Simulation summary

| crystal | system | functional | remark | total-energy change from initial to final state [eV] |
|---|---|---|---|---|
| a C dangling bond (backed by three Si) near the interface of SiO2 on the polar faces of 4H-SiC | 0.8 Å into the 4H-SiC from interface 2, the C face, (000-1), of 4H-SiC against SiO2, total charge 0, reaction: C-H + HCl → C-Cl + H2 | DFT-r2SCAN | one path at one site in one model; an end point may not be fully relaxed; the reactants have a lower arrangement; the products have a lower arrangement; not checked against measurements | 4.49 |
| an O dangling bond (backed by two Al) near the interface of amorphous Al2O3 on monolayer MoS2 | 1.6 Å into the amorphous Al2O3 from interface 1, total charge 0, reaction: O-H + H′2 → O-H′ + HH′ | RPBE | one path at one site in one model; an end point may not be fully relaxed; the path dips below its start; not checked against measurements | 0.01 |
| O vacancy near the o-Hf0.5Zr0.5O2(100)/a-SiO2 interface | 1.8 Å into the orthorhombic Hf0.5Zr0.5O2 from interface 1, total charge +2, reaction: H in the O vacancy + H on a nearby anion → the vacancy + H2 | DFT-HSE06 | one path at one site in one model; the vacancy has moved by the end; may include a change elsewhere in the stack; the reactants have a lower arrangement; not checked against measurements | -2.87 |
| threefold-coordinated Si with two Si and one O neighbours and a dangling bond, near the SiO2/Si(001) interface (model 3) | 0.7 Å into the Si from interface 2, total charge -1, reaction: Si-H + H in a bond of the channel → bare Si + H2 | HISS | one path at one site in one model; the bonds that change differ from those named; the products have a lower arrangement; the same calculation in HSE06 missed its lab check | 0.96 |
| unsaturated bond on a Ga atom bonded to three N atoms, close to the interface of SiO2 on the polar faces of Al0.25Ga0.75N | 0.6 Å into the Al0.25Ga0.75N from interface 1, the metal face, (0001), of Al0.25Ga0.75N against SiO2, total charge 0, reaction: among the atoms of Ga• + HCl, a step that breaks Ga-Cl, Ga-H, Ga-O and Cl-H and forms Al-Cl and O-H | r2SCAN+rVV10 | one path at one site in one model; may include a change elsewhere in the stack; not checked against measurements | -0.93 |
| O vacancy near the o-HfO2(100)/a-SiO2 interface | 5.0 Å into the amorphous SiO2 from interface 1, total charge 0, reaction: Si-Si + H2O → Si-OH + H-Si | r2SCAN+rVV10 | one path at one site in one model; may include a change elsewhere in the stack; the products have a lower arrangement; the start differs between HSE06 and r2SCAN; not checked against measurements | -1.28 |
| regular aluminum–oxygen bond near the interface of Al2O3 on germanium(001) | 0.9 Å into the amorphous Al2O3 from interface 1, the upper (001) face of Ge against Al2O3, total charge 0, reaction: Al-O + HF → Al-F + H-O | RPBE | one path at one site in one model; the end is hardly a minimum; not checked against measurements | 1.03 |